Calculated properties

AlMg$_{2}$La$_{3}$ (P4/mmm) | r2SCAN meta-GGA | E$_{form}$ -0.21 eV atom⁻¹
AlY (Cmcm) | r2SCAN meta-GGA | unscreened Drude ħω_p 3.24 eV | lowest of the three principal unscreened plasma energies 2.67 eV | energy of the lowest plasmon mode 13.12 eV | quasi-static Q$_{LSPR}$ (−ε$_{1}$/ε$_{2}$) at 633 nm 0.19 | solar absorptance of an opaque sample 49 % | T$_{lum}$ (film thickness 10 nm) 40 %
EuWF6 (C2/m) | r2SCAN+U | largest local spin moment inside an integration sphere 6.42 μ_B
ZnNiMg$_{4}$ (I4/mcm) | r2SCAN meta-GGA | volume-normalized absorption cross section of a small nanosphere in water (400–700 nm) 13 μm²/μm³ | volume-normalized absorption cross section of a small nanosphere in water (700–1350 nm) 2.7 μm²/μm³
TiTaRh (C2/m) | r2SCAN meta-GGA | density of states at the Fermi level 0.67 per eV per atom
NpCoCa$_{2}$O$_{6}$ (P2$_{1}$/c) | r2SCAN+U | theoretical bandgap 2.29 eV
CuInTeS (R3m) | HSE06 hybrid DFT | theoretical E$_{g}$ (with SOC) 0.00 eV
Mg5InSn4 (P4/mmm) | r2SCAN meta-GGA | density of states at the Fermi level 0.42 per eV per atom